[HSE06 on r2SCAN geometries] amorphous InGaZnO4, Zn atom (bonded to 5 O; 3.97 Å from the defect) at an O vacancy (charge +2; the missing O was bonded to 1 In, 1 Ga and 2 Zn; nearest metals Zn at 1.9 Å, Ga at 2.1 Å, Zn at 2.5 Å, In at 3.0 Å and Ga at 3.1 Å) (remark: such values missed their lab check; a learned potential made the glass; the sign means little, as η is near 1): QCC C_Q for Zn-67 = -14.0 MHz
[LAK on r2SCAN geometries] amorphous In-Ga-Zn oxide (In:Ga:Zn = 2:1:1), Zn atom (neighbours O at 1.83, 1.87, 1.96 and 2.31 Å; nearest metal Zn at 2.80 Å; 2.4 Å from the defect) at interstitial H (charge +1; as a hydroxyl; nearest metals Zn at 2.4 Å, Ga at 2.5 Å, In at 2.7 Å, Zn at 2.8 Å and Ga at 3.1 Å) (remark: such values missed their lab check; a learned potential made the glass; the sign means little, as η is near 1): QCC C_Q for Zn-67 = 43.7 MHz, η (EFG) = 0.86
[LAK on r2SCAN geometries] amorphous In-Zn oxide (In:Zn = 1:3), Zn atom (bonded to 4 O; 2.92 Å from the defect) at interstitial H (charge +1; as a hydroxyl; nearest metals Zn at 2.4 Å, Zn at 2.4 Å, Zn at 2.5 Å, Zn at 2.9 Å and Zn at 2.9 Å) (remark: such values missed their lab check; a learned potential made the glass): QCC C_Q for Zn-67 = 18.5 MHz
[LAK on r2SCAN geometries] amorphous indium gallium zinc oxide with an atomic ratio of In:Ga:Zn = 1:1:4, Zn atom (bonded to 4 O and 1 H; to 4 O without the defect; 2.04 Å from the defect) at an O vacancy holding one H (charge -1; as H on metal; the missing O was bonded to 1 In and 3 Zn; nearest metals Ga at 1.5 Å, In at 1.8 Å, Zn at 2.5 Å, Zn at 2.6 Å and Zn at 3.3 Å) (remark: such values missed their lab check; a learned potential made the glass; metals trap two of the electrons, and in HSE06 such forms are almost never as stable as charge +1): QCC C_Q for Zn-67 = 19.7 MHz